Computed values

Calculations on intermetallic Fe2Pd8Au [Immm, #71] with r²SCAN yield a g(EF) of 0.46 per eV per atom.